Formula  Space group  System  Method  Remark  Result
rhombohedral SnBi₃Sb₆  #160  -  r²SCAN+rVV10  -  E_f 0.01 eV per atom
LuGa3  P63/mmc  -  DFT-r2SCAN  -  crystallographic density D_x 8.73 g/cc; E_compound − E_competing phases 12 meV per atom; atomisation energy per atom 3.69 eV per atom; electronic density of states at the Fermi level N(E_F) 0.23 per eV per atom
triclinic Hg₄As₃P₅  #1  -  phonons at Γ and the response to a field (r²SCAN+rVV10)  -  static permittivity entered in the AMSET transport calculation 17.5; effective polar phonon frequency in energy units 10 meV
Sc3C4  P4/mmm  element: C  a learned potential, harmonic, on a structure that the potential relaxed and DFT didn't  -  lowest zone-center optical phonon frequency (MLIP, imaginary shown as negative) 136 1/cm; maximum phonon frequency at Γ from a machine-learned interatomic potential (no NAC) 1565 1/cm; lowest vibrational wavenumber among modes that double the unit cell (machine-learned force field, negative when imaginary) -16 1/cm; largest imaginary phonon frequency from a machine-learning potential (given as negative, 0 if none) -16 1/cm; highest phonon frequency from a machine-learned interatomic potential 1574 1/cm
triclinic YZr₉O₂₀  #1  -  DFT-r2SCAN  the magnetic order is undecided  net spin moment 0.03 Bohr magnetons per atom
Ge3TeSe2  P3m1  temperature: 600, bands: hse06, carriers: electrons, doping: 19  perturbation theory (r²SCAN)  -  electronic dielectric constant supplied to AMSET 28.7
trigonal Ag₂InAlO₄  #164  -  DFT-r2SCAN  -  net spin moment 0.00 Bohr magnetons per atom
tetragonal LiCuTe  #120  -  DFT-r2SCAN  -  mean atomic volume 19.0 Å³/atom